First-principles data

Q: What does GGA-PBEsol give for TiRuCu4 [F-43m]?
A: The bulk elastic modulus is 195 GPa.

Task: estimate the HISS result for monoclinic RbGeH$_{3}$ (germylrubidium) [P2$_{1}$/m, monoclinic].
Answer: electron band mass 0.62 m0

Task: estimate the MACE-MPA-0 (machine-learned potential) result for rhombohedral BaPt$_{3}$ [R-3m, rhombohedral].
Answer: mean atomic volume 25.1 Å^3/atom

Q: What does r2SCAN+D3(BJ) give for orthorhombic Ga$_{2}$STe$_{2}$ [Imm2, orthorhombic]?
A: The computed energy gap is 1.86 eV.

Task: estimate the GGA-PBEsol result for rhombohedral In$_{4}$GaAs$_{2}$P$_{3}$ [R3m, rhombohedral].
Answer: arithmetic mean of the Voigt and Reuss shear moduli 30.79 GPa, Hill-averaged Young's modulus 79.51 GPa, c$_{11}$ 108.6 GPa, c$_{12}$ 43.16 GPa, c$_{13}$ 36.25 GPa and c$_{33}$ 122.8 GPa

Task: estimate the MACE-MPA-0 (machine-learned potential) result for monoclinic Hf$_{2}$SnPbO$_{8}$ [C2, monoclinic] (remark: doubtful).
Answer: arithmetic mean of the Voigt and Reuss shear moduli 38.46 GPa, Hill-averaged Young's modulus 107.4 GPa, maximum zone-centre phonon frequency ω$_{max}$ of the modelled cell 650.5 1/cm, Poisson's ratio (Voigt–Reuss–Hill average) 0.396, speed of sound (longitudinal, polycrystalline) 4.882 km/s and polycrystalline shear wave velocity 2.027 km/s

Q: What does GGA-PBEsol give for tetragonal BaInAl [I4/mmm, tetragonal]?
A: The minimum optical phonon frequency ω$_{min}$ at the Γ point (imaginary modes negative) is 59.84 1/cm.

Task: estimate the CHGNet 0.3.0 (machine-learned potential) result for Zn3V2O8 [P-1].
Answer: bulk elastic modulus 41 GPa
In experiments on Zn3V2O8 (Cmce), the bulk modulus is 120 GPa (298 K, X-ray diffraction).

Q: What does HSE give for tetragonal InGa$_{2}$Al$_{2}$P$_{5}$ [I-4m2, tetragonal] (on the lattice of InGa2Al2As5)?
A: The computed energy gap is 1.85 eV.

Q: What does GGA-PBEsol give for SrScIr4 [F-43m] (remark: without LO-TO splitting)?
A: The highest-frequency Γ mode without LO–TO splitting is 227 1/cm.

Q: What does r2SCAN+D3(BJ) give for N2O [Pnma]?
A: The mean atomic volume is 15.1 Å^3/atom.

Q: What does HSE give for tetragonal Ba$_{2}$LuAgO$_{4}$ [P4/mmm, tetragonal] (remark: without LO-TO splitting)?
A: The highest-frequency Γ mode without LO–TO splitting is 628 1/cm.

Task: estimate the r2SCAN+rVV10 result for Sr2SnPbBr8 [C2/m].
Answer: mean atomic volume 35.5 Å^3/atom

Task: estimate the rVV10 result for monoclinic ordered HfS$_{1.5}$Te$_{0.5}$ [Pm, monoclinic].
Answer: near-Fermi-level density of states (DOS, window half-width ≈ 0.2 eV) 0.079 states/eV per atom, arithmetic mean of the Voigt and Reuss shear moduli 20.17 GPa, Hill-averaged Young's modulus 50.08 GPa and Poisson's ratio (Voigt–Reuss–Hill average) 0.241

Q: What does RPA@r2SCAN give for tetragonal LiZn$_{2}$AlO$_{4}$ [I-42m, tetragonal]?
A: The formation enthalpy is -2.36 eV/atom.

Task: estimate the DFT-LDA result for cubic VIrSb [F-43m, cubic] (at 2.5 GPa).
Answer: near-Fermi-level density of states (DOS, window half-width ≈ 0.2 eV) 0.821 states/eV per atom, average Fermi velocity 2.191 10⁵ m/s, spin polarization near the Fermi level 80.48 % and largest on-site spin moment 0.998 μB

Task: estimate the MACE-MPA-0 (machine-learned potential) result for rhombohedral Hg$_{2}$Zn$_{3}$Se$_{4}$Te [R3m, rhombohedral].
Answer: bulk elastic modulus 46 GPa

Task: estimate the HSE result for monoclinic KRbLaYTe$_{3}$S [Pm, monoclinic] (remark: doubtful).
Answer: electron band mass 0.58 m0

Task: estimate the HSE result for Cs2MoF5 [P4/mmm] (-1.5% biaxial strain in the (001) plane) (remark: not the ground state).
Answer: minimum optical phonon frequency ω$_{min}$ at the Γ point (imaginary modes negative) 42.47 1/cm

Task: estimate the HSEsol result for orthorhombic SrMgLa$_{2}$ [Pmm2, orthorhombic].
Answer: mean atomic volume 36.3 Å^3/atom

Task: estimate the r²SCAN result for triclinic SnTiSiGeO$_{7}$ [P1, triclinic].
Answer: reciprocal of the direction-averaged inverse hole effective mass 1.601 m0

Q: What does HSE give for tetragonal YRhCoP$_{2}$ [I-4m2, tetragonal] (remark: not the ground state)?
A: The minimum optical phonon frequency ω$_{min}$ at the Γ point (imaginary modes negative) is 120.4 1/cm.

Q: What does GGA-PBEsol give for trigonal SrSnV$_{2}$O$_{8}$ [P-3m1, trigonal] (-3% biaxial strain in the (11-20) plane)?
A: The mean atomic volume is 14.8 Å^3/atom.

Task: estimate the HSE result for rhombohedral CaHfSb$_{2}$ [R3m, rhombohedral].
Answer: formation enthalpy -0.82 eV/atom